{"formula": "gas-phase ligand exchange Cu(P(CH3)3)Cp + Al(CH3)3 → Cu(P(CH3)3)(CH3) + Al(CH3)2Cp", "xc": "ωB97X-D3(BJ)", "reacting Cu-C bond length in reactant 1 [Å]": 2.22, "BO_Mayer(Cu–C) of the reacting bond in reactant 1": 1.34, "q(Cu) (Hirshfeld, reactant 1) [e]": 0.28, "second reactant's reacting Al–C bond length [Å]": 1.96, "Mayer bond order of the reacting Al-C bond in the second reactant": 1.05, "Hirshfeld charge of the aluminum atom in the second reactant [e]": 0.59}